Calculated properties

According to HSE06, Pt(i) in 4H-silicon carbide in P63mc (4H polytype, charge -1, spin 1/2, about C1 symmetry, nucleus: C with 4 Si at 1.81 to 1.89 Å, 1.81 Å from the atom with the most spin) has a ¹³C hyperfine A-tensor eigenvalue closest to zero of 26.7 MHz, an intermediate-magnitude principal value of the ¹³C hyperfine tensor of 27.1 MHz, an A(¹³C) principal value (largest in magnitude) of 39.6 MHz and a core contribution to A_iso(¹³C) of -3.23 MHz.

According to HSE06, the V(C)-Ge(C) complex in diamond (carbon) (charge -1, spin 1/2, about C2h symmetry, nucleus: C with 4 C at 1.54 to 1.56 Å, 2.46 Å from the atom with the most spin, mean of 4 alike) has a ¹³C hyperfine A-tensor eigenvalue closest to zero of 6.89 MHz, an intermediate-magnitude principal value of the ¹³C hyperfine tensor of 6.99 MHz, an A(¹³C) principal value (largest in magnitude) of 12.0 MHz and a core contribution to A_iso(¹³C) of -1.65 MHz.